Calculated properties

Crystal; Space group; Case; Functional; Remark; Result; measured
GaPSZn(11-20) surface; No. 160; 7.6 Å film; GGA-PBEsol; -; "mean nearest-neighbour (NN) spacing 2.298 Å; z_max − z_min of the slab's atomic positions 6.292 Å; smallest interatomic separation 2.270 Å"; -
Ga4N3P; No. 156; Sn substitutional on P (Sn_P), 1 in 4; r2SCAN meta-GGA; doubtful: it includes the strain energy of another functional's geometry; substitution energy E_sub 2.6 eV; -
AsGa3N2(1 0 0) surface; No. 119; 7.0 Å film; PBE+D3(BJ); -; electronic DOS in a window of about ±0.2 eV centered on the Fermi energy 0.089 states/eV per atom; -
tetragonal As2BaNi2(1 0 0) surface; No. 139; 4.1 Å film; GGA-PBEsol; -; "mean nearest-neighbour (NN) spacing 2.433 Å; z_max − z_min of the slab's atomic positions 3.010 Å; smallest interatomic separation 2.263 Å"; -
ordered Sb2Se1.5Te1.5(1 1 0) surface; No. 2; 14.0 Å film; GGA-PBE; -; E_vac − E_CBM 4.4 eV; -
Al3AsBi3In3P2; No. 8; -; GGA-PBE; -; bulk modulus B 45 GPa; -
CoNi3Si4; -; slab model of the (100) surface, about 8 Å thick (on the ordered crystal's own axes), with Al for the outermost Si; RPBE; -; electronic DOS in a window of about ±0.2 eV centered on the Fermi energy 0.681 states/eV per atom; -
GaIn2Sb3(1 0 0) surface; No. 119; 4.6 Å film; GGA-PBE; -; "mean nearest-neighbour (NN) spacing 2.751 Å; z_max − z_min of the slab's atomic positions 3.264 Å; smallest interatomic separation 2.652 Å"; -
B4CrFe; No. 187; -; r2SCAN meta-GGA; -; electronic DOS in a window of about ±0.4 eV centered on the Fermi energy 0.432 states/eV per atom; -
BiSbSeTe2; No. 1; neutral missing Te atom (V_Te) (site 3 of 4), 30-atom cell, from the pure elements; GGA-PBEsol; -; E_form 1.4 eV; -
ordered HfS0.5SeTe0.5; No. 156; I substitutional on Te (I_Te), 1 in 4; PBE+D3(BJ); doubtful; electronic DOS in a window of about ±0.4 eV centered on the Fermi energy 0.221 states/eV per atom; -
C2ScTa; No. 194; neutral Ta-on-Sc antisite (Ta_Sc), 32-atom cell, from the pure elements; PET-OMAD-S (machine-learned potential); -; E_form -1.3 eV; -
InGaAlSb3; Cm; neutral Sb vacancy (next to 1 Al, 1 Ga and 2 In), 36-atom cell; DFT-LDA; doubtful; "total spin moment per cell 0.060 μB; largest local magnetic moment (spin contribution) 0.009 μB"; -
ordered Ge0.5SiSn0.5C; No. 156; B substitutional on C (B_C) (site 1 of 4), 1 in 12; GGA-PBEsol; -; "lattice parameter a 3.488 Å; lattice constant c 17.67 Å; average nearest-neighbor distance at the 4-coordinate dopant site 2.080 Å; volume change per atom 0.927 %"; -
fluorite-type In2Pt(1 1 1) surface; -; 7.5 Å film; GGA-PBE; -; vacuum work function 4.1 eV; -
B4 MgO(10-10) surface; -; 17.2 Å film; HSE06 hybrid DFT; -; calculated band-gap energy 4.4 eV; bulk MgO (rock-salt, Fm-3m): band gap = 7.8 eV (approximate)
CoFe(0 1 0) surface; No. 38; 6.0 Å film; GGA-PBE; -; vacuum work function 4.8 eV; -
Ge5Si; No. 8; P substitutional on Si (P_Si), under +1.5% of biaxial strain in the (11-20) plane ({110} on the underlying cubic axes), 1 in 4; GGA-PBE; -; substitution energy E_sub 0.2 eV; -
ordered GaSe0.5S0.5; No. 186; ultrathin sheet, 2 layers; r²SCAN+D3(BJ); doubtful; E_vac − E_CBM 3.6 eV; -
LaIrSi3; I4mm; Al substituting for Si (5-fold site), 16.7% Al; vdW-DF-cx; -; electronic DOS in a window of about ±0.4 eV centered on the Fermi energy 0.323 states/eV per atom; -
AlGa2In3N6; No. 8; -; mBJ; -; me* 0.20 m₀; -
Mo3Nb2(1 1 0) surface; No. 139; 4.5 Å film; r2SCAN meta-GGA; -; calculated band-gap energy 0.0 eV; -
RuCoAl2; Fm-3m; (110) surface, 4.1 Å film; PET-OMat-S (machine-learned potential); -; surface formation energy 2.2 J/m2; -
Sn2Ge3S2Te3; Cm; (010) surface, 4.1 Å film; PET-MAD-S 1.6 (machine-learned potential); -; surface formation energy 0.2 J/m2; -
GeSiW(1 1 0) surface; No. 107; 6.9 Å film; rev-vdW-DF2; -; electronic DOS in a window of about ±0.2 eV centered on the Fermi energy 0.621 states/eV per atom; -
B20 NiSi; P213; (001) surface, 8.9 Å film; WC; -; vacuum work function 4.7 eV; NiSi (Pnma): work function = 4.82 eV
Ti2Ga; P63/mmc; (10-10) surface, 7.8 Å film; GGA-PBEsol; -; surface formation energy 2.4 J/m2; -
Ru2SnSeS2; Pc; -; GGA-PBEsol; without LO-TO splitting; highest-frequency Γ mode without LO–TO splitting 454 cm^-1; -
C2NbSi; No. 160; P substitutional on C (P_C) (next to 3 Nb and 1 Si), 1 in 14; optB88-vdW; -; electronic DOS in a window of about ±0.4 eV centered on the Fermi energy 0.415 states/eV per atom; -
AlGaNP; No. 25; Sn substitutional on Ga (Sn_Ga), 1 in 8; GGA-PBE; -; "lattice parameter a 3.518 Å; lattice constant b 3.621 Å; lattice constant c 4.962 Å; average nearest-neighbor distance at the 4-coordinate dopant site 2.334 Å; volume change per atom 1.877 %"; -
ordered In0.5Ga0.5N(11-20) surface; No. 156; 10.1 Å film; PET-MAD-S 1.6+D3(BJ) (machine-learned potential); -; surface formation energy 1.6 J/m2; -
laitakarite (Bi4Se3); -; neutral missing Bi atom (V_Bi) (next to 6 Se), 28-atom cell; PBE+D3(BJ); -; "average nearest-neighbor outward relaxation at the defect site 0.059 Å; largest displacement of a host atom 0.309 Å"; -